First-principles data

formula	system	method	remark	log10 of the first-order rate constant for reaction of the adsorbed species, in s⁻¹, at 250 °C
bare W(110) slab	reaction [C2H5S]* + HfCl4 → Cl* + [C2H5S]HfCl3* at a full inhibitor layer of diethyl sulfide (bound by Et2S → C2H5S* + C2H5*; 2.7 per nm²), surface cell area 1.48 nm², p = 10 Pa	transition-state theory on optB88-vdW//r2SCAN+rVV10	not checked against measurements; from a constrained structure, not a true saddle; the top may be a constrained point on the way into the layer; with estimated vibrations	8.1